monoclinic hafnium(IV) oxide (space group P2_1/c), La–Nb complex (La(Hf)–Nb(Hf)), charge +1, spin 1/2, about C1 symmetry, nucleus: O with 1 O at 2.09 Å and 4 Hf at 2.20 to 2.50 Å, with the most spin by hybrid DFT (HSE06) -> ¹⁷O hyperfine coupling (A_xx + A_yy + A_zz)/3 -74.6 MHz, anisotropic part b of the ¹⁷O hyperfine interaction (A∥ = a_iso + 2b) -77.3 MHz, ¹⁷O quadrupole coupling constant -7.34 MHz, asymmetry parameter of the electric-field-gradient (EFG) tensor 0.05, atomic spin population (Voronoi partitioning) 0.474 electrons, PAW-sphere s spin population of the atom 0.012 electrons